First-principles data

Within r2SCAN meta-GGA, the (11-23) PbGe51 surface (R3, no. 146) (remark: may be polar) is found to have a surface formation energy of 1.15 J/m^2. Within r2SCAN meta-GGA, HoCo2P2 (I4/mmm, no. 139) (remark: 4f moments left out; the magnetic order is undecided) is found to have a maximum local magnetic moment of 0.83 μ_B, a μ0M of 0.00 T, a magnitude of the spin polarization at the Fermi level of 0.00 % and an energy by which FM order is favored over the best competing order of -3 meV per magnetic atom. Within r²SCAN+U, V3As2O9 (P4bm) is found to have a calculated Eg^SOC of 2.54 eV. Be5O4Te (C2221, no. 20) was studied in r2SCAN meta-GGA, where its net magnetization equals 0.00 μ_B/atom.